DFT results

| formula | system | theory | remark | result |
|---|---|---|---|---|
| substrate-free (100) film of beta-Ga2O3 (C2/m) made up of 6 cationic layers | indexed on a 12.2 × 3.0 × 5.8 Å cell, at -2% biaxial strain, bare | r²SCAN+rVV10 | not checked against measurements | mean bond length of O bound to 3 cations (at the surface) 1.93 Å; mean Bader charge of O bound to 3 cations (at the surface) -1.28 e |
| slab model of the orthorhombic Pca21 Hf0.5Zr0.5O2 (011) surface (free-standing, 8 cation layers) | polar axis c, Hf and Zr in alternate planes, at +1.5% biaxial strain, bare, faces named by its polarization as cut | r²SCAN+rVV10 | not checked against measurements; the film left that phase as it relaxed, and what it became depends on the search | mean bond length of O bound to 3 cations (at the polarization's positive face) 2.16 Å; mean Bader charge of O bound to 3 cations (at the polarization's positive face) -1.32 e |
| slab model of the tetragonal ZrO2 (101) surface (P42/nmc, free-standing, 5 cation layers) | indexed on a 3.6 × 3.6 × 5.2 Å cell, with 4 × (O replaced by 2 F) on each face per 45 Å² cell | r²SCAN+rVV10 | not checked against measurements; it may have no barrier to the lower form; only metastable | mean bond length of O bound to 3 cations (at the surface) 2.12 Å; mean Bader charge of O bound to 3 cations (at the surface) -1.29 e; mean bond length of O bound to 4 cations (at the surface) 2.25 Å; mean Bader charge of O bound to 4 cations (at the surface) -1.34 e |
| slab model of the orthorhombic Pca21 HfO2 (111) surface (free-standing, 5 cation layers) | polar axis c, with 4 × (O replaced by NH) on each face per 45 Å² cell | r²SCAN+rVV10 | not checked against measurements | mean bond length of O bound to 3 cations (at the polarization's negative face) 2.12 Å; mean Bader charge of O bound to 3 cations (at the polarization's negative face) -1.33 e; mean bond length of O bound to 4 cations (at the polarization's negative face) 2.16 Å; mean Bader charge of O bound to 4 cations (at the polarization's negative face) -1.33 e |
| a free-standing (0001) film of 3 cation layers cut from wurtzite (P63mc) AlN | 2×2 cell, with 3 × (OH⁻ added on the positive face and H⁺ added on the negative face) per 33 Å² cell | r²SCAN+rVV10 | not checked against measurements | mean bond length of O bound to 3 cations (at the polarization's positive face) 1.90 Å; mean Bader charge of O bound to 3 cations (at the polarization's positive face) -1.69 e |
| a free-standing (110) film of 8 cation layers cut from cubic (fluorite, Fm-3m) CeO2 | at -2% biaxial strain, bare | r²SCAN+rVV10 | not checked against measurements | mean bond length of O bound to 3 cations (at the surface) 2.29 Å; mean Bader charge of O bound to 3 cations (at the surface) -1.16 e |